Simulation summary

PBEsol+DMFT gives the NTiV (11-20) surface (P3m1) (7.2 Å thick layer) a largest lasting moment of a d shell in the paramagnet of 1.016 μB, a largest instantaneous moment of a d shell of 2.106 μB and a mass enhancement of the quasiparticles of 1.758.

DFT (r2SCAN) gives a neutral Pd-site vacancy (site 1 of 4) in Fe2NbPd9 (P4/mmm) (relative to the pure elements, supercell of 48 atoms) (remark: not the ground state; doubtful: it includes the strain energy of another functional's geometry) a defect formation energy of 1.65 eV.

DFT (r2SCAN) gives Hg substituting for In (6-fold site) in Sr2In (P31m) (1 in 9) a lattice constant a of 9.335 Å, a lattice constant c of 4.804 Å, a mean distance from the doped site to its 6 nearest neighbours of 3.312 Å and a change in volume per atom of -0.366 %.

r²SCAN+rVV10 gives Cl6Cs2CuMn (I4/mmm) an energy of formation of -1.76 eV per atom.

DFT-PBEsol predicts that a neutral vanadium-site vacancy in AlO4V (Pnc2) (relative to the pure elements, supercell of 24 atoms) has a defect formation energy of 14.93 eV.

hybrid DFT (HSE06) predicts that Al at the Zn position in HfRhScZn (P4mm) (substituted fraction x = 1/8) (remark: doubtful: the cells may differ in a second way, such as a distortion that only some of them made, so their differences needn't come from the stated change) has a density of states within about 0.4 eV of the Fermi level of 0.432 states/eV per atom.

DFT (r2SCAN) gives La3ScTe6Y2 (C2/m) a density of states within about 0.4 eV of the Fermi level of 0.665 states/eV per atom.

hybrid DFT (HSE06) gives the ordered Ga0.4Al0.6P0.8As0.2 (010) surface (Imm2) (3.9 Å thick layer) an ionization potential of 6.23 eV.

DFT (r2SCAN) gives Mn at the Cu position (next to 8 Al and 4 Cu) in AgAl4Cu2 (I4mm) (substituted fraction x = 1/10) a density of states within about 0.4 eV of the Fermi level of 0.361 states/eV per atom, a spin polarisation near the Fermi level of -4.90 %, a net spin moment of the cell of 3.47 μB and a largest spin moment on one atom of 3.300 μB.

DFT-PBEsol predicts that the ordered Cd0.5Zn0.5S (010) surface (Pmc2_1) (20.6 Å thick layer) has a surface energy of 0.44 J/m².

DFT-PBEsol predicts that a neutral W-site vacancy (next to 4 S and 2 Te) in a sheet of NbS5TeW2 (relative to the pure elements, supercell of 27 atoms) has a defect formation energy of 4.50 eV.

BEEF-vdW gives BiPu4Sb3 (Pm-3m) a volume of 32.5 Å³ per atom.

PET-OMat-S (machine-learned potential) gives NiPtSc2Zn4 (Amm2) a volume of 16.5 Å³ per atom.

PBEsol+DMFT predicts that O4VZr (P2/c) has a largest lasting moment of a d shell in the paramagnet of 0.980 μB and a largest instantaneous moment of a d shell of 1.538 μB.

hybrid DFT (HSE06) gives ordered Ni3Cu2Al0.5Ga0.5 (C2/m) a volume of 11.3 Å³ per atom.

BEEF-vdW predicts that the AuBaCoP (100) surface (P4/nmm) (5.7 Å thick layer) has a largest spin moment on one atom of 0.000 μB.

r²SCAN+D3(BJ)-ATM+SOC gives the (10-10) surface of LaPdCd (P-62m) (6.6 Å film) a surface energy of 1.29 J/m².

DFT (r2SCAN) predicts that the (110) surface of SrNiIn4 (Cmcm) (12.9 Å film) has a surface energy of 0.82 J/m².

DFT-PBEsol predicts that neutral interstitial N in hollandite-type Cr4KO8 (supercell of 26 atoms) has a density of states within about 0.4 eV of the Fermi level of 0.347 states/eV per atom, a spin polarisation near the Fermi level of 98.67 %, a net spin moment of the cell of 17 μB and a largest spin moment on one atom of 1.945 μB.

rMS-RPBEl predicts that Hf substituting for Zr (site 1 of 2) in Zr3MoRu2Si3 (Cm) (1 in 9) (remark: doubtful: it includes the strain energy of another functional's geometry) has a substitution energy of 0.05 eV.

DFT (r2SCAN) gives the neutral Cl self-interstitial in Cl6InNiRb (P312) (relative to the pure elements, supercell of 27 atoms) (remark: doubtful) a defect formation energy of 0.88 eV.

TM gives Zr at the Y position in Pt9SbY2 (P4/mmm) (substituted fraction x = 1/4) (remark: doubtful: it includes the strain energy of another functional's geometry) a substitution energy of -0.38 eV.

mBEEF predicts that the Gd2S3-type O3Sc2 (100) surface (5.6 Å thick layer) (remark: doubtful: it includes the strain energy of another functional's geometry) has a surface energy of 0.70 J/m².

BEEF-vdW gives L10 MnNi a net moment of 2.15 μB per atom.

PET-MAD-S 1.6 (machine-learned potential) predicts that P at the Se position (next to 1 Sb and 2 Y) in K2SbSe4Y (P2/m) (substituted fraction x = 1/16) has a substitution energy of 1.71 eV.

PET-MAD-S 1.6 (machine-learned potential) predicts that the (10-11) surface of ScCo6Ge6 (P6/mmm) (7.5 Å film) has a surface energy of 1.73 J/m².

DFT-PBEsol gives the Co4FeNi8 (001) surface (C2/m) (10.1 Å thick layer) a surface energy of 3.13 J/m².

hybrid DFT (HSE06) gives the (110) surface of Rh4CoNi5 (C2/m) (10.5 Å film) (remark: doubtful: the run may have ended in a false, metastable or unconverged electronic or spin state) a density of states within about 0.2 eV of the Fermi level of 0.348 states/eV per atom and a spin polarisation near the Fermi level of -34.96 %.

r²SCAN+D3(BJ)-ATM+SOC gives Mo at the Ti position in Heusler AlPd2Ti (Fm-3m) (substituted fraction x = 1/8) a density of states within about 0.4 eV of the Fermi level of 0.710 states/eV per atom.

PBEsol+DMFT gives Al substituting for Si in MgNiSi (I4/mmm) (1 in 10) a largest lasting moment of a d shell in the paramagnet of 0.065 μB and a largest instantaneous moment of a d shell of 0.916 μB.

DFT (r2SCAN) predicts that W at the Ti position in Rh2SnTi (I4/mmm) (substituted fraction x = 1/8) has a lattice constant a of 4.107 Å, a lattice constant c of 7.369 Å, a mean distance from the doped site to its 12 nearest neighbours of 2.802 Å and a change in volume per atom of 0.141 %.

v2-sregTM gives AsAuHLa (P3m1) a mean electron mass of 0.67 electron masses.